Relaxed structures from a DFT study of interstitial Be at the Ga core of the 30° Shockley partial in GaSb (F-43m)

They can include metastable forms and reference structures, such as a clean host or a free molecule. Learned potentials proposed many of the starting structures, and made any amorphous part.

The defect in the perfect supercell (BeGa288Sb288, charge +2), relaxed in r2SCAN:
577
Lattice="22.5373 -21.2484 0 22.5373 21.2484 0 0 0 17.3492" pbc="T T T"
Sb 22.538 -18.593 0.001
Ga 25.041 -17.71 0.002
Sb 17.528 -15.052 0.001
Sb 25.042 -15.052 0.001
Ga 20.031 -14.168 0.002
Ga 27.546 -14.169 0.003
Sb 12.52 -11.508 0.002
Sb 20.031 -11.51 0.001
Sb 27.547 -11.511 0.002
Ga 15.024 -10.625 0.002
Ga 22.534 -10.627 0.003
Ga 30.05 -10.628 0.011
Sb 15.024 -7.967 0.001
Sb 22.531 -7.969 0.003
Sb 30.063 -7.97 0.013
Ga 10.016 -7.084 0.002
Ga 17.527 -7.084 0.001
Ga 25.032 -7.085 0.009
Sb 10.017 -4.426 0.001
Sb 17.529 -4.426 0
Sb 25.038 -4.427 0.003
Sb 32.558 -4.432 0.014
Sb 40.065 -4.436 0.021
Ga 5.008 -3.544 0.002
Ga 12.52 -3.543 0.001
Ga 20.032 -3.542 0.001
Ga 27.54 -3.543 0.011
Sb 5.009 -0.886 0.001
Sb 12.522 -0.885 0
Sb 20.034 -0.885 0
Sb 27.544 -0.884 0.004
Sb 35.062 -0.899 0.014
Sb 42.57 -0.889 0.004
Ga 7.512 -0.002 0.002
Ga 15.025 -0.001 0.001
Ga 22.536 -0.001 0.002
Ga 30.047 0.002 0.011
Ga 37.561 -0.004 0.011
Sb 7.514 2.656 0.001
Sb 15.026 2.656 0.001
Sb 22.538 2.657 0.001
Sb 30.049 2.66 0.004
Sb 37.563 2.654 0.003
Ga 10.017 3.54 0.002
Ga 17.529 3.541 0.002
Ga 25.041 3.541 0.002
Ga 32.55 3.547 0.01
Ga 40.066 3.538 0.004
Sb 10.021 6.198 0.003
Sb 17.53 6.199 0.005
Sb 25.042 6.198 0
Sb 32.553 6.204 0.004
Ga 12.523 7.085 0.005
Ga 20.032 7.084 0.002
Ga 27.544 7.082 0.002
Ga 35.057 7.083 0.003
Sb 12.53 9.742 0.021
Sb 20.031 9.742 0.004
Sb 27.545 9.74 0.001
Ga 22.535 10.623 0.002
Ga 30.048 10.623 0.002
Ga 15.028 10.655 0.025
Sb 22.537 13.281 0.004
Sb 30.05 13.281 0.001
Ga 17.497 14.149 0.025
Ga 25.04 14.164 0.002
Sb 25.042 16.822 0.002
Ga 20.028 17.701 0.006
Ga 22.535 21.245 0.003
Ga 32.573 -7.092 0.087
Ga 35.068 -3.562 0.086
Sb 14.994 13.301 0.224
Ga 21.281 -17.714 2.171
Sb 21.284 -15.054 2.169
Sb 28.805 -15.045 2.169
Ga 16.276 -14.167 2.171
Ga 23.787 -14.17 2.17
Sb 16.276 -11.509 2.17
Sb 23.788 -11.512 2.169
Sb 31.32 -11.496 2.171
Ga 11.267 -10.624 2.171
Ga 18.779 -10.626 2.171
Ga 26.291 -10.628 2.171
Ga 33.812 -10.564 2.175
Sb 11.268 -7.967 2.17
Sb 18.778 -7.968 2.17
Sb 26.292 -7.97 2.171
Sb 33.969 -7.915 2.179
Ga 13.771 -7.084 2.17
Ga 21.28 -7.084 2.172
Ga 28.797 -7.088 2.176
Be 36.301 -7.083 2.192
Sb 36.312 -4.6 2.179
Sb 6.261 -4.426 2.17
Sb 13.773 -4.426 2.169
Sb 21.283 -4.426 2.17
Sb 28.798 -4.428 2.173
Ga 38.755 -3.572 2.173
Ga 8.764 -3.543 2.17
Ga 16.276 -3.542 2.17
Ga 23.786 -3.542 2.172
Ga 31.303 -3.546 2.18
Sb 1.253 -0.886 2.17
Sb 8.765 -0.885 2.169
Sb 16.278 -0.884 2.168
Sb 23.788 -0.884 2.17
Sb 31.303 -0.887 2.173
Sb 38.806 -0.909 2.171
Ga 3.756 -0.001 2.171
Ga 11.268 -0.001 2.17
Ga 18.781 -0.001 2.169
Ga 26.291 0 2.173
Ga 33.807 -0.002 2.176
Ga 41.307 -0.015 2.171
Sb 41.315 2.647 2.17
Sb 3.76 2.658 2.169
Sb 11.271 2.657 2.169
Sb 18.783 2.656 2.168
Sb 26.293 2.658 2.17
Sb 33.806 2.657 2.172
Ga 6.263 3.544 2.17
Ga 13.774 3.541 2.17
Ga 21.285 3.541 2.17
Ga 28.795 3.543 2.173
Ga 36.309 3.54 2.172
Sb 13.776 6.198 2.172
Sb 21.286 6.199 2.169
Sb 28.797 6.2 2.17
Sb 36.31 6.198 2.17
Ga 8.772 7.093 2.17
Ga 16.279 7.083 2.176
Ga 23.789 7.082 2.17
Ga 31.299 7.085 2.173
Sb 16.274 9.737 2.181
Sb 23.79 9.739 2.169
Sb 31.301 9.742 2.171
Ga 18.774 10.628 2.172
Ga 26.292 10.623 2.17
Sb 18.783 13.286 2.18
Sb 26.295 13.281 2.169
Ga 21.284 14.161 2.175
Ga 28.797 14.165 2.17
Sb 21.286 16.82 2.172
Ga 23.787 17.704 2.172
Sb 14.948 13.335 4.195
Sb 22.538 -18.594 4.337
Ga 25.041 -17.71 4.338
Sb 17.529 -15.052 4.338
Sb 25.043 -15.052 4.337
Ga 20.032 -14.168 4.338
Ga 27.546 -14.167 4.337
Sb 12.52 -11.508 4.339
Sb 20.033 -11.51 4.338
Sb 27.549 -11.51 4.337
Ga 15.024 -10.625 4.339
Ga 22.536 -10.627 4.338
Ga 30.051 -10.624 4.335
Sb 15.023 -7.967 4.338
Sb 22.536 -7.968 4.338
Sb 30.071 -7.967 4.33
Ga 10.015 -7.083 4.34
Ga 17.526 -7.083 4.339
Ga 25.039 -7.085 4.339
Ga 32.586 -7.1 4.29
Sb 10.017 -4.425 4.338
Sb 17.528 -4.425 4.338
Sb 25.04 -4.426 4.338
Sb 32.565 -4.436 4.337
Sb 40.059 -4.435 4.325
Ga 35.08 -3.571 4.29
Ga 5.008 -3.543 4.34
Ga 12.52 -3.542 4.339
Ga 20.031 -3.542 4.339
Ga 27.543 -3.543 4.339
Sb 5.01 -0.885 4.338
Sb 12.522 -0.884 4.337
Sb 20.033 -0.884 4.338
Sb 27.546 -0.884 4.339
Sb 35.063 -0.907 4.331
Sb 42.569 -0.89 4.337
Ga 7.512 -0.001 4.338
Ga 15.025 -0.001 4.338
Ga 22.536 0 4.339
Ga 30.049 0 4.339
Ga 37.559 -0.006 4.335
Sb 7.515 2.658 4.337
Sb 15.027 2.656 4.337
Sb 22.538 2.658 4.338
Sb 30.049 2.659 4.339
Sb 37.563 2.653 4.337
Ga 10.018 3.543 4.337
Ga 17.531 3.537 4.339
Ga 25.04 3.542 4.34
Ga 32.553 3.542 4.339
Ga 40.065 3.537 4.338
Sb 10.022 6.201 4.336
Sb 17.534 6.193 4.337
Sb 25.041 6.199 4.338
Sb 32.554 6.2 4.338
Ga 12.523 7.092 4.337
Ga 20.034 7.083 4.339
Ga 27.544 7.084 4.339
Ga 35.057 7.083 4.339
Sb 12.528 9.749 4.327
Sb 20.034 9.74 4.335
Sb 27.545 9.742 4.338
Ga 22.537 10.622 4.339
Ga 30.048 10.626 4.34
Ga 15.018 10.685 4.33
Sb 22.545 13.28 4.337
Sb 30.049 13.283 4.339
Ga 17.467 14.149 4.328
Ga 25.045 14.164 4.34
Sb 25.043 16.822 4.338
Ga 20.022 17.699 4.338
Ga 22.534 21.244 4.338
Ga 36.328 -7.098 6.429
Ga 21.285 -17.71 6.506
Sb 21.286 -15.051 6.505
Sb 28.8 -15.051 6.504
Ga 16.277 -14.167 6.507
Ga 23.79 -14.168 6.506
Sb 16.277 -11.509 6.506
Sb 23.791 -11.51 6.505
Sb 31.307 -11.508 6.502
Ga 11.268 -10.623 6.508
Ga 18.78 -10.625 6.507
Ga 26.294 -10.626 6.505
Sb 11.269 -7.965 6.508
Sb 18.779 -7.967 6.506
Sb 26.299 -7.968 6.502
Sb 33.815 -7.964 6.487
Ga 13.772 -7.082 6.508
Ga 21.282 -7.083 6.505
Ga 28.805 -7.085 6.494
Sb 6.261 -4.425 6.507
Sb 13.773 -4.424 6.507
Sb 21.284 -4.425 6.506
Sb 28.8 -4.426 6.504
Sb 36.31 -4.436 6.487
Ga 8.764 -3.542 6.508
Ga 16.276 -3.541 6.508
Ga 23.787 -3.541 6.506
Ga 31.303 -3.543 6.492
Ga 38.811 -3.549 6.494
Sb 1.253 -0.886 6.505
Sb 8.766 -0.884 6.506
Sb 16.279 -0.883 6.506
Sb 23.789 -0.883 6.507
Sb 31.303 -0.885 6.504
Sb 38.815 -0.889 6.502
Ga 3.756 -0.002 6.507
Ga 11.269 0 6.506
Ga 18.782 -0.001 6.508
Ga 26.292 0.001 6.507
Ga 33.809 -0.008 6.494
Ga 41.318 -0.004 6.506
Sb 3.758 2.656 6.505
Sb 11.271 2.658 6.504
Sb 18.784 2.656 6.507
Sb 26.294 2.659 6.507
Sb 33.808 2.653 6.502
Sb 41.319 2.655 6.505
Ga 6.261 3.54 6.506
Ga 13.774 3.542 6.505
Ga 21.286 3.542 6.508
Ga 28.796 3.544 6.506
Ga 36.31 3.54 6.505
Sb 13.776 6.199 6.502
Sb 21.287 6.199 6.507
Sb 28.797 6.202 6.507
Sb 36.311 6.198 6.506
Ga 8.766 7.082 6.505
Ga 16.278 7.087 6.498
Ga 23.79 7.083 6.508
Ga 31.3 7.086 6.506
Sb 16.276 9.744 6.479
Sb 23.79 9.74 6.507
Sb 31.302 9.743 6.507
Ga 11.273 10.627 6.495
Ga 18.779 10.625 6.504
Ga 26.293 10.624 6.509
Sb 18.776 13.283 6.477
Sb 26.296 13.282 6.508
Ga 21.28 14.162 6.498
Ga 28.798 14.165 6.51
Sb 21.286 16.82 6.501
Ga 23.789 17.704 6.507
Ga 32.545 -7.079 8.639
Ga 35.052 -3.536 8.639
Sb 15.067 13.251 8.582
Sb 22.539 -18.592 8.674
Ga 25.042 -17.709 8.675
Sb 25.043 -15.051 8.674
Sb 17.53 -15.049 8.675
Ga 20.034 -14.167 8.675
Ga 27.546 -14.169 8.674
Sb 12.522 -11.506 8.675
Sb 20.034 -11.508 8.674
Sb 27.547 -11.511 8.673
Ga 15.025 -10.623 8.676
Ga 22.537 -10.626 8.674
Ga 30.051 -10.63 8.67
Sb 15.026 -7.965 8.676
Sb 22.535 -7.968 8.671
Sb 30.046 -7.971 8.67
Ga 10.016 -7.082 8.678
Ga 17.529 -7.082 8.676
Ga 25.037 -7.084 8.667
Sb 10.018 -4.425 8.675
Sb 17.53 -4.424 8.675
Sb 25.04 -4.426 8.673
Sb 32.552 -4.423 8.665
Sb 40.074 -4.428 8.661
Ga 5.008 -3.543 8.677
Ga 12.521 -3.541 8.676
Ga 20.033 -3.541 8.677
Ga 27.542 -3.541 8.67
Sb 5.009 -0.885 8.675
Sb 12.522 -0.883 8.674
Sb 20.035 -0.883 8.676
Sb 27.546 -0.883 8.674
Sb 35.061 -0.879 8.669
Sb 42.574 -0.885 8.673
Ga 0.002 -0.002 8.675
Ga 7.512 -0.002 8.676
Ga 15.025 0 8.675
Ga 22.538 0.001 8.677
Ga 30.048 0.004 8.67
Ga 37.567 0 8.67
Sb 7.514 2.656 8.674
Sb 15.027 2.658 8.673
Sb 22.539 2.659 8.676
Sb 30.05 2.661 8.674
Sb 37.564 2.658 8.674
Ga 10.017 3.538 8.675
Ga 17.529 3.544 8.675
Ga 25.042 3.542 8.677
Ga 32.553 3.546 8.668
Ga 40.068 3.541 8.675
Sb 10.018 6.196 8.672
Sb 17.529 6.202 8.669
Sb 25.042 6.2 8.676
Sb 32.555 6.203 8.672
Ga 12.523 7.076 8.672
Ga 20.033 7.083 8.675
Ga 27.545 7.084 8.677
Ga 35.059 7.084 8.675
Sb 12.526 9.734 8.663
Sb 20.034 9.741 8.671
Sb 27.546 9.741 8.676
Ga 15.036 10.597 8.659
Ga 22.537 10.625 8.675
Ga 30.049 10.625 8.678
Sb 22.534 13.282 8.669
Sb 30.05 13.282 8.677
Ga 17.556 14.162 8.658
Ga 25.038 14.164 8.676
Sb 25.043 16.822 8.675
Ga 20.039 17.705 8.672
Ga 21.288 -17.707 10.844
Sb 28.796 -15.055 10.842
Sb 21.286 -15.049 10.843
Ga 16.279 -14.164 10.844
Ga 23.79 -14.168 10.843
Sb 16.278 -11.506 10.844
Sb 23.789 -11.51 10.842
Sb 31.296 -11.518 10.841
Ga 11.269 -10.624 10.845
Ga 18.782 -10.624 10.844
Ga 26.292 -10.629 10.842
Sb 11.27 -7.966 10.845
Sb 18.784 -7.966 10.844
Sb 26.28 -7.97 10.838
Sb 33.792 -7.995 10.812
Ga 13.773 -7.083 10.845
Ga 21.288 -7.083 10.844
Ga 28.777 -7.083 10.826
Ga 36.372 -7.128 10.75
Sb 6.261 -4.426 10.844
Sb 13.774 -4.425 10.844
Sb 21.287 -4.425 10.844
Sb 28.789 -4.426 10.842
Sb 36.332 -4.404 10.811
Ga 8.765 -3.543 10.845
Ga 16.277 -3.541 10.844
Ga 23.79 -3.542 10.845
Ga 31.286 -3.53 10.819
Ga 38.849 -3.533 10.838
Sb 1.254 -0.885 10.844
Sb 8.765 -0.885 10.843
Sb 16.278 -0.883 10.843
Sb 23.791 -0.884 10.845
Sb 31.299 -0.874 10.842
Sb 38.82 -0.876 10.842
Ga 3.757 -0.003 10.845
Ga 11.269 -0.002 10.844
Ga 18.781 0.003 10.845
Ga 26.294 0 10.845
Ga 33.798 0.02 10.827
Ga 41.326 0.003 10.844
Sb 3.756 2.655 10.843
Sb 11.27 2.656 10.843
Sb 18.781 2.661 10.844
Sb 26.295 2.658 10.845
Sb 33.805 2.672 10.838
Sb 41.322 2.66 10.843
Ga 6.26 3.536 10.844
Ga 13.774 3.538 10.844
Ga 21.285 3.543 10.845
Ga 28.798 3.542 10.845
Ga 36.313 3.544 10.843
Sb 13.776 6.195 10.842
Sb 21.285 6.201 10.844
Sb 28.799 6.2 10.844
Sb 36.312 6.202 10.843
Ga 8.764 7.072 10.843
Ga 16.28 7.076 10.844
Ga 23.789 7.084 10.845
Ga 31.303 7.082 10.845
Sb 16.283 9.735 10.837
Sb 23.789 9.742 10.844
Sb 31.303 9.74 10.845
Ga 11.271 10.587 10.839
Ga 18.786 10.62 10.844
Ga 26.292 10.625 10.846
Sb 18.788 13.279 10.837
Sb 26.291 13.282 10.845
Ga 21.291 14.165 10.844
Ga 28.795 14.165 10.846
Sb 21.289 16.823 10.842
Ga 23.792 17.706 10.845
Sb 22.537 -18.593 13.013
Ga 25.04 -17.713 13.013
Sb 25.037 -15.056 13.012
Sb 17.533 -15.043 13.013
Ga 20.036 -14.163 13.013
Ga 27.54 -14.179 13.013
Sb 12.521 -11.508 13.013
Sb 20.035 -11.506 13.012
Sb 27.534 -11.523 13.013
Ga 30.037 -10.656 13.016
Ga 15.025 -10.624 13.014
Ga 22.538 -10.625 13.013
Sb 15.026 -7.966 13.012
Sb 22.539 -7.967 13.013
Sb 29.966 -8 13.015
Ga 10.016 -7.083 13.014
Ga 17.529 -7.083 13.013
Ga 25.043 -7.083 13.017
Ga 32.456 -7.124 13.02
Sb 10.018 -4.426 13.013
Sb 17.53 -4.425 13.012
Sb 25.041 -4.426 13.014
Sb 32.517 -4.401 13.016
Sb 40.077 -4.423 13.014
Ga 5.009 -3.543 13.014
Ga 12.521 -3.542 13.013
Ga 20.033 -3.541 13.013
Ga 27.543 -3.541 13.017
Ga 35.063 -3.439 13.019
Sb 5.009 -0.886 13.013
Sb 12.522 -0.884 13.012
Sb 20.034 -0.883 13.012
Sb 27.546 -0.883 13.015
Sb 42.573 -0.883 13.014
Sb 35.061 -0.797 13.015
Ga 0.002 -0.002 13.014
Ga 7.513 -0.003 13.013
Ga 15.025 -0.001 13.013
Ga 22.537 0 13.014
Ga 30.048 0.002 13.017
Ga 37.586 0.02 13.016
Sb 7.513 2.654 13.012
Sb 15.027 2.657 13.012
Sb 22.538 2.658 13.013
Sb 30.05 2.659 13.014
Sb 37.571 2.673 13.013
Ga 10.017 3.536 13.013
Ga 17.529 3.544 13.015
Ga 25.041 3.542 13.014
Ga 32.554 3.54 13.017
Ga 40.075 3.55 13.014
Sb 10.017 6.194 13.013
Sb 17.529 6.203 13.018
Sb 25.042 6.2 13.012
Sb 32.555 6.199 13.014
Ga 12.522 7.069 13.014
Ga 20.033 7.083 13.014
Ga 27.545 7.083 13.014
Ga 35.059 7.083 13.014
Sb 12.522 9.727 13.014
Sb 20.034 9.741 13.015
Sb 27.546 9.741 13.013
Ga 15.031 10.585 13.019
Ga 22.537 10.625 13.014
Ga 30.049 10.624 13.014
Sb 15.065 13.252 13.029
Sb 22.533 13.283 13.018
Sb 30.05 13.281 13.013
Ga 17.566 14.171 13.019
Ga 25.038 14.164 13.016
Sb 25.042 16.822 13.014
Ga 20.044 17.708 13.015
Ga 35.086 -6.218 13.055
Ga 21.287 -17.708 15.183
Sb 21.285 -15.05 15.182
Sb 28.797 -15.054 15.182
Ga 16.277 -14.166 15.183
Ga 23.789 -14.169 15.183
Sb 16.277 -11.508 15.182
Sb 23.788 -11.51 15.182
Sb 31.299 -11.514 15.187
Ga 11.268 -10.625 15.183
Ga 18.78 -10.625 15.182
Ga 26.291 -10.629 15.186
Sb 11.269 -7.967 15.181
Sb 18.78 -7.967 15.181
Sb 26.285 -7.971 15.192
Sb 33.794 -7.991 15.23
Ga 13.772 -7.084 15.182
Ga 21.284 -7.083 15.182
Ga 28.785 -7.084 15.211
Sb 6.261 -4.426 15.182
Sb 13.774 -4.426 15.181
Sb 21.285 -4.426 15.181
Sb 28.79 -4.427 15.188
Sb 36.326 -4.408 15.231
Ga 8.764 -3.543 15.183
Ga 16.276 -3.542 15.181
Ga 23.788 -3.542 15.184
Ga 31.288 -3.534 15.217
Ga 38.846 -3.54 15.194
Sb 1.252 -0.886 15.183
Sb 8.766 -0.886 15.181
Sb 16.278 -0.884 15.18
Sb 23.789 -0.884 15.182
Sb 31.3 -0.878 15.188
Sb 38.817 -0.881 15.187
Ga 3.756 -0.003 15.183
Ga 11.269 -0.002 15.182
Ga 18.781 0 15.182
Ga 26.292 0 15.185
Ga 33.801 0.009 15.21
Ga 41.322 0 15.185
Sb 3.756 2.655 15.181
Sb 11.27 2.656 15.181
Sb 18.782 2.658 15.181
Sb 26.294 2.657 15.182
Sb 33.806 2.665 15.192
Sb 41.32 2.658 15.183
Ga 6.26 3.536 15.182
Ga 13.774 3.539 15.183
Ga 21.285 3.542 15.182
Ga 28.797 3.542 15.184
Ga 36.312 3.542 15.187
Sb 13.775 6.197 15.185
Sb 21.285 6.2 15.182
Sb 28.798 6.199 15.181
Sb 36.311 6.2 15.183
Ga 8.765 7.075 15.184
Ga 16.275 7.087 15.19
Ga 23.789 7.083 15.182
Ga 31.301 7.083 15.183
Sb 16.275 9.748 15.205
Sb 23.789 9.741 15.182
Sb 31.302 9.741 15.181
Ga 11.276 10.59 15.194
Ga 18.781 10.623 15.184
Ga 26.292 10.623 15.182
Sb 18.772 13.281 15.205
Sb 26.294 13.281 15.182
Ga 21.278 14.164 15.19
Ga 28.797 14.164 15.182
Sb 21.285 16.822 15.186
Ga 23.789 17.704 15.184
Ga 36.397 -7.147 15.341
